DFT results

Within r2SCAN, intermetallic NbInSn (space group Cmce, no. 64) is found to have a density of 7.85 g/cc, a decomposition energy (negative if stable) of 56 meV/atom, an energy of cohesion of 4.11 eV atom⁻¹ and a density of states at the Fermi level of 0.31 per eV per atom.

The (010) surface of MgScZrN3 (space group Cmcm) was studied in r2SCAN, where its surface formation energy equals 1.23 J/m².

Within r2SCAN, GaSi (space group C2221) is found to have a net magnetization of 0.00 μB/atom.

Within r2SCAN+rVV10, Au5SbS4 (space group P21, no. 4) is found to have an E_form of -0.06 eV atom⁻¹.

Ca3B4 (space group Pmc21) (no spin) was studied in r2SCAN, where its volume per atom equals 18.9 Å³/atom.

Pd3InSi4 (space group P6/mmm) was studied in r2SCAN, where its E_form equals -0.10 eV atom⁻¹.

Within r2SCAN, FeAlB (space group I41/amd) is found to have a net magnetization of 0.50 μB/atom.

Within r2SCAN, Y3O4 (space group C2/m) is found to have a net magnetization of 0.00 μB/atom.

TiIrP (space group F-43m) was studied in r2SCAN, where its net magnetization equals 0.00 μB/atom.

Within r2SCAN, BaAlSn3 (space group I4mm) is found to have a net magnetization of 0.00 μB/atom.

Within HSE06, iron mononitride (space group F-43m, no. 216) is found to have a computed bandgap of 1.45 eV.

Cs2MnVSe4 (space group P4222) was studied in r2SCAN+rVV10 (remark: the magnetic order is undecided), where its maximum local magnetic moment equals 4.10 Bohr magnetons, its saturation magnetic polarisation J_s equals 0.00 T and its energy change from FM to the most stable non-FM ordering equals 0.0 meV per magnetic atom.

Within r2SCAN, the (100) surface plane of scandium carbide Sc4C3 (space group I-43d, no. 220) is found to have a work function φ of 2.52 eV.

the lutetium yttrium copper germanide LuY7Cu8Ge8 (space group P3m1, no. 156) (ISPIN = 1) was studied in r2SCAN+rVV10, where its volume per atom equals 18.6 Å³/atom.

MnHgCu3SbO6 (space group C2, no. 5) (start: HSE06) was studied in DFT (HSE06), where its bandgap of the HSE06 calculation used as input to G0W0 equals 1.31 eV.

Within r2SCAN, the vanadium nickel platinum silicide V2NiPtSi2 (space group Pmn21, no. 31) is found to have a density of 8.51 g/cc, a decomposition energy (negative if stable) of 17 meV/atom, an energy of cohesion of 5.52 eV atom⁻¹ and a density of states at the Fermi level of 0.06 per eV per atom.